Task: estimate the HSE06 on r2SCAN geometries result for an O atom (bonded to 1 Ga and 2 Zn; 3.05 Å from the defect) at interstitial H (charge +1; as a hydroxyl; nearest metals Zn at 2.4 Å, Zn at 2.4 Å, Zn at 2.5 Å, Ga at 2.6 Å and Zn at 2.6 Å) in amorphous oxide with a metal composition of In:Ga:Zn = 1:3:6 (remark: such values missed their lab check; a learned potential made the glass).
Answer: ¹⁷O C_Q 5.68 MHz

Q: What does DFT (r2SCAN) give for an O atom (bonded to 1 In, 2 Ga and 1 Zn; to 1 In and 3 Ga without the defect; 2.70 Å from the defect) at interstitial H (charge -1; as a hydroxyl; nearest metals In at 2.6 Å, Ga at 2.8 Å, In at 2.9 Å, Ga at 3.0 Å and In at 3.1 Å) in amorphous oxide with a metal composition of In:Ga:Zn = 2:3:1 (remark: such values missed their lab check; a learned potential made the glass; metals trap two of the electrons, and in HSE06 such forms are almost never as stable as charge +1; includes a lasting rearrangement of the glass)?
A: The ¹⁷O C_Q is 5.63 MHz and the quadrupole asymmetry parameter η is 0.49.